Computed values

| Formula | Case | Method | Remark | Result |
|---|---|---|---|---|
| As–Pd pair (neutral atoms, isolated) | for the lowest-energy unrestricted determinant found | scalar-relativistic r2SCAN | - | number of unpaired electrons (nα − nβ) at r = 0.8 Å 1; number of unpaired electrons (nα − nβ) at r = 0.9 Å 1; number of unpaired electrons (nα − nβ) at r = 1 Å 3; number of unpaired electrons (nα − nβ) at r = 1.1 Å 3; number of unpaired electrons (nα − nβ) at r = 1.2 Å 3; number of unpaired electrons (nα − nβ) at r = 1.3 Å 3 |
| an isolated pair of neutral Ru and Re atoms | lowest electronic state found, spin-unrestricted | scalar-relativistic MP2 | less sure, as one determinant describes the pair poorly; unlike r2SCAN's | number of unpaired electrons (nα − nβ) at r = 1.8 Å 1 |
| an isolated pair of neutral Co and Ag atoms | lowest electronic state found, spin-unrestricted | scalar-relativistic CCSD(T) | less sure, as one determinant describes the pair poorly; unlike r2SCAN's | number of unpaired electrons (nα − nβ) at r = 1.1 Å 2 |
| an isolated pair of neutral Mo and La atoms | lowest electronic state found, spin-unrestricted | scalar-relativistic Hartree-Fock | unlike r2SCAN's | number of unpaired electrons (nα − nβ) at r = 0.35 Å 3; number of unpaired electrons (nα − nβ) at r = 0.7 Å 5; number of unpaired electrons (nα − nβ) at r = 1.8 Å 3 |
| Mo–Pd pair (neutral atoms, isolated) | for the lowest-energy unrestricted determinant found | scalar-relativistic Hartree-Fock | unlike r2SCAN's | number of unpaired electrons (nα − nβ) at r = 1.2 Å 6; number of unpaired electrons (nα − nβ) at r = 2.2 Å 6 |
| Ge–Nb pair (neutral atoms, isolated) | for the lowest-energy unrestricted determinant found | scalar-relativistic r2SCAN | - | number of unpaired electrons (nα − nβ) at r = 0.3 Å 1; number of unpaired electrons (nα − nβ) at r = 0.35 Å 1; number of unpaired electrons (nα − nβ) at r = 0.4 Å 1; number of unpaired electrons (nα − nβ) at r = 0.45 Å 1; number of unpaired electrons (nα − nβ) at r = 0.5 Å 1; number of unpaired electrons (nα − nβ) at r = 0.6 Å 1 |
| Cr–Sr pair (neutral atoms, isolated) | for the lowest-energy unrestricted determinant found | scalar-relativistic r2SCAN | - | number of unpaired electrons (nα − nβ) at r = 0.6 Å 0.00; number of unpaired electrons (nα − nβ) at r = 0.7 Å 0.00; number of unpaired electrons (nα − nβ) at r = 0.8 Å 0.00; number of unpaired electrons (nα − nβ) at r = 0.9 Å 0.00; number of unpaired electrons (nα − nβ) at r = 1 Å 2; number of unpaired electrons (nα − nβ) at r = 1.1 Å 2 |
| Be–As pair (neutral atoms, isolated) | for the lowest-energy unrestricted determinant found | scalar-relativistic r2SCAN | - | number of unpaired electrons (nα − nβ) at r = 0.35 Å 1; number of unpaired electrons (nα − nβ) at r = 0.4 Å 1; number of unpaired electrons (nα − nβ) at r = 0.45 Å 1; number of unpaired electrons (nα − nβ) at r = 0.5 Å 1; number of unpaired electrons (nα − nβ) at r = 0.6 Å 1; number of unpaired electrons (nα − nβ) at r = 0.7 Å 1 |
| Cl–Mn pair (neutral atoms, isolated) | for the lowest-energy unrestricted determinant found | scalar-relativistic r2SCAN | - | number of unpaired electrons (nα − nβ) at r = 1.1 Å 4; number of unpaired electrons (nα − nβ) at r = 1.2 Å 4; number of unpaired electrons (nα − nβ) at r = 1.3 Å 4; number of unpaired electrons (nα − nβ) at r = 1.4 Å 4; number of unpaired electrons (nα − nβ) at r = 1.5 Å 4; number of unpaired electrons (nα − nβ) at r = 1.6 Å 4 |
| B–Br pair (neutral atoms, isolated) | for the lowest-energy unrestricted determinant found | scalar-relativistic MP2 | unlike r2SCAN's | number of unpaired electrons (nα − nβ) at r = 0.7 Å 0.00 |
| Zr–Hg pair (neutral atoms, isolated) | for the lowest-energy unrestricted determinant found | scalar-relativistic Hartree-Fock | unlike r2SCAN's | number of unpaired electrons (nα − nβ) at r = 0.35 Å 2; number of unpaired electrons (nα − nβ) at r = 0.4 Å 6; number of unpaired electrons (nα − nβ) at r = 0.45 Å 4; number of unpaired electrons (nα − nβ) at r = 0.9 Å 4 |
| Xe–Ir pair (neutral atoms, isolated) | for the lowest-energy unrestricted determinant found | scalar-relativistic Hartree-Fock | unlike r2SCAN's | number of unpaired electrons (nα − nβ) at r = 2.4 Å 3 |
| Rh–Ta pair (neutral atoms, isolated) | for the lowest-energy unrestricted determinant found | scalar-relativistic r2SCAN | spin-contaminated, so the true ground state's may differ | number of unpaired electrons (nα − nβ) at r = 0.4 Å 0.00; number of unpaired electrons (nα − nβ) at r = 0.8 Å 2; number of unpaired electrons (nα − nβ) at r = 1.2 Å 0.00 |
| an isolated pair of neutral Cr and Ir atoms | lowest electronic state found, spin-unrestricted | scalar-relativistic MP2 | less sure, as one determinant describes the pair poorly; unlike r2SCAN's | number of unpaired electrons (nα − nβ) at r = 2 Å 5 |
| B–Ir pair (neutral atoms, isolated) | for the lowest-energy unrestricted determinant found | scalar-relativistic PBE0 | unlike r2SCAN's | number of unpaired electrons (nα − nβ) at r = 1.5 Å 0.00 |
| F–Sn pair (neutral atoms, isolated) | for the lowest-energy unrestricted determinant found | scalar-relativistic MP2 | unlike r2SCAN's | number of unpaired electrons (nα − nβ) at r = 1 Å 1 |
| Cd–In pair (neutral atoms, isolated) | for the lowest-energy unrestricted determinant found | scalar-relativistic r2SCAN | - | number of unpaired electrons (nα − nβ) at r = 0.35 Å 3; number of unpaired electrons (nα − nβ) at r = 0.4 Å 1; number of unpaired electrons (nα − nβ) at r = 0.45 Å 1; number of unpaired electrons (nα − nβ) at r = 0.6 Å 1; number of unpaired electrons (nα − nβ) at r = 0.7 Å 1; number of unpaired electrons (nα − nβ) at r = 0.8 Å 1 |
| H–Y pair (neutral atoms, isolated) | for the lowest-energy unrestricted determinant found | scalar-relativistic CCSD(T) | unlike r2SCAN's | number of unpaired electrons (nα − nβ) at r = 0.25 Å 2; number of unpaired electrons (nα − nβ) at r = 0.3 Å 2; number of unpaired electrons (nα − nβ) at r = 0.45 Å 0.00; number of unpaired electrons (nα − nβ) at r = 0.5 Å 0.00 |
| Si–Lu pair (neutral atoms, isolated) | for the lowest-energy unrestricted determinant found | scalar-relativistic LDA | unlike r2SCAN's | number of unpaired electrons (nα − nβ) at r = 0.6 Å 1; number of unpaired electrons (nα − nβ) at r = 0.7 Å 1 |
| Na–Rh pair (neutral atoms, isolated) | for the lowest-energy unrestricted determinant found | scalar-relativistic ωB97M-V | unlike r2SCAN's | number of unpaired electrons (nα − nβ) at r = 0.2 Å 0.00; number of unpaired electrons (nα − nβ) at r = 0.25 Å 0.00 |
| Cl–Nb pair (neutral atoms, isolated) | for the lowest-energy unrestricted determinant found | scalar-relativistic CCSD(T) | less sure, as one determinant describes the pair poorly; unlike r2SCAN's | number of unpaired electrons (nα − nβ) at r = 1.6 Å 2; number of unpaired electrons (nα − nβ) at r = 1.8 Å 2 |
| V–Tc pair (neutral atoms, isolated) | for the lowest-energy unrestricted determinant found | scalar-relativistic MP2 | unlike r2SCAN's | number of unpaired electrons (nα − nβ) at r = 0.45 Å 2; number of unpaired electrons (nα − nβ) at r = 0.5 Å 2 |
| an isolated pair of neutral Si and Ni atoms | lowest electronic state found, spin-unrestricted | scalar-relativistic CCSD(T) | unlike r2SCAN's | number of unpaired electrons (nα − nβ) at r = 0.6 Å 0.00; number of unpaired electrons (nα − nβ) at r = 1.3 Å 0.00 |
| an isolated pair of neutral Ag and Pt atoms | lowest electronic state found, spin-unrestricted | scalar-relativistic LDA | unlike r2SCAN's | number of unpaired electrons (nα − nβ) at r = 0.45 Å 3; number of unpaired electrons (nα − nβ) at r = 1.1 Å 1 |
| V–Cr pair (neutral atoms, isolated) | for the lowest-energy unrestricted determinant found | scalar-relativistic CCSD(T) | unlike r2SCAN's | number of unpaired electrons (nα − nβ) at r = 0.35 Å 1 |
| an isolated pair of neutral Xe and Os atoms | lowest electronic state found, spin-unrestricted | scalar-relativistic CCSD(T) | less sure, as one determinant describes the pair poorly; unlike r2SCAN's | number of unpaired electrons (nα − nβ) at r = 2.2 Å 2 |
| K–Hf pair (neutral atoms, isolated) | for the lowest-energy unrestricted determinant found | scalar-relativistic PBE0 | unlike r2SCAN's | number of unpaired electrons (nα − nβ) at r = 0.4 Å 1; number of unpaired electrons (nα − nβ) at r = 0.8 Å 3 |
| Ti–Kr pair (neutral atoms, isolated) | for the lowest-energy unrestricted determinant found | scalar-relativistic Hartree-Fock | unlike r2SCAN's | number of unpaired electrons (nα − nβ) at r = 0.9 Å 4; number of unpaired electrons (nα − nβ) at r = 1 Å 6; number of unpaired electrons (nα − nβ) at r = 1.2 Å 6; number of unpaired electrons (nα − nβ) at r = 1.3 Å 2; number of unpaired electrons (nα − nβ) at r = 1.4 Å 2; number of unpaired electrons (nα − nβ) at r = 2 Å 2 |
| an isolated pair of neutral Mo and Ba atoms | lowest electronic state found, spin-unrestricted | scalar-relativistic LDA | unlike r2SCAN's | number of unpaired electrons (nα − nβ) at r = 1.5 Å 2; number of unpaired electrons (nα − nβ) at r = 1.6 Å 2; number of unpaired electrons (nα − nβ) at r = 1.8 Å 2; number of unpaired electrons (nα − nβ) at r = 2 Å 2; number of unpaired electrons (nα − nβ) at r = 2.2 Å 2 |
| V–Cd pair (neutral atoms, isolated) | for the lowest-energy unrestricted determinant found | scalar-relativistic r2SCAN | - | number of unpaired electrons (nα − nβ) at r = 0.3 Å 1; number of unpaired electrons (nα − nβ) at r = 0.35 Å 3; number of unpaired electrons (nα − nβ) at r = 0.4 Å 3; number of unpaired electrons (nα − nβ) at r = 0.45 Å 3; number of unpaired electrons (nα − nβ) at r = 0.5 Å 3; number of unpaired electrons (nα − nβ) at r = 0.6 Å 1 |
| an isolated pair of neutral Co and Zr atoms | lowest electronic state found, spin-unrestricted | scalar-relativistic r2SCAN | - | number of unpaired electrons (nα − nβ) at r = 0.25 Å 1; number of unpaired electrons (nα − nβ) at r = 0.3 Å 1; number of unpaired electrons (nα − nβ) at r = 0.35 Å 1; number of unpaired electrons (nα − nβ) at r = 0.4 Å 1; number of unpaired electrons (nα − nβ) at r = 0.45 Å 1; number of unpaired electrons (nα − nβ) at r = 0.5 Å 1 |
| Li–Ca pair (neutral atoms, isolated) | for the lowest-energy unrestricted determinant found | scalar-relativistic r2SCAN | - | number of unpaired electrons (nα − nβ) at r = 1.3 Å 3; number of unpaired electrons (nα − nβ) at r = 1.4 Å 3; number of unpaired electrons (nα − nβ) at r = 1.5 Å 3; number of unpaired electrons (nα − nβ) at r = 1.6 Å 3; number of unpaired electrons (nα − nβ) at r = 1.8 Å 1; number of unpaired electrons (nα − nβ) at r = 2.6 Å 1 |